{"compound": "B3-type AlN with cation-site occupancies of 25% Ca and 12.5% V", "system": "stress-free, one quasi-random Al30Ca12V6N48 cell", "method": "PBEsol", "remark": "not checked against measurements", "energy relative to the rock salt phase [meV per formula unit]": -105.4}
{"compound": "zinc-blende-type AlN alloyed with Sc at a cation fraction of 58.3%", "system": "stress-free, one quasi-random Sc28Al20N48 cell", "method": "PBEsol", "remark": "not checked against measurements", "energy relative to the rock salt phase [meV per formula unit]": 293.1}